Calculated properties

Formula	Method	Partial charge on the product's platinum atom (Hirshfeld scheme) [e]
homogeneous gas reaction in which PtCl₂(CO)₂ oxidatively adds HBr to afford PtHBrCl₂(CO)₂	ωB97X-D3(BJ)	0.43